Calculated properties

Crystal	Theory	Interfacial spacing d [Å]
β-YF3-structured YF3(111)/Ni(001) interface	r²SCAN+rVV10	1.91
SnO2-terminated cubic perovskite-structured BaSnO3(001)/Ta(110) interface	r²SCAN+rVV10	1.87
Pt(111) on VC(110) (rock salt structure)	r²SCAN+rVV10	1.80
rock salt-structured BaO(001)/Na(110) interface	r²SCAN+rVV10	3.22
Os(0001) on ZrO2(−111) (baddeleyite structure)	r²SCAN+rVV10	1.94
Fe(110) on Li2O(111) (antifluorite structure)	r²SCAN+rVV10	2.48
Hf-terminated orthorhombic perovskite-structured SrHfO3(010)/In(101) interface	r²SCAN+rVV10	2.58
B-type pentoxide-structured Nb2O5(100)/Cu(111) interface	r²SCAN+rVV10	2.02
Li-terminated γ-LiAlO2-structured LiAlO2(101)/Re(0001) interface	r²SCAN+rVV10	2.21
Co(0001) on ZnO(11−20) (wurtzite structure)	r²SCAN+rVV10	1.69
Mo-terminated CuAl2-structured Mo2B(001)/Nb(110) interface	r²SCAN+rVV10	2.28
TiN(001) on Si3N4(10−10) (β-silicon nitride structure)	r²SCAN+rVV10	2.13
SiO2(001) (α-cristobalite type)/Au(111) interface	r²SCAN+rVV10	1.37
wolframite-structured ZnWO4(010)/Pt(111) interface	r²SCAN+rVV10	2.22
fluorite-structured BaF2(111)/W(110) interface	r²SCAN+rVV10	2.23
Ti-terminated tetragonal perovskite-structured PbTiO3(100)/Sn(100) interface	r²SCAN+rVV10	2.57